{"formula": "V3W3N4", "sg": "P4mm", "case": "neutral W vacancy defect (site 3 of 3), 40-site supercell", "xc": "HSE06", "density of states within about 0.4 eV of the Fermi level [states/eV per atom]": 0.344}
{"formula": "TaMoS2Se2", "sg": "P3m1", "case": "substitutional P on the Se site (site 1 of 4), substituted fraction x = 1/12", "xc": "PET-MAD-S 1.6 (machine-learned potential)", "remark": "doubtful: it includes the strain energy of another functional's geometry", "substitution energy [eV]": 0.89}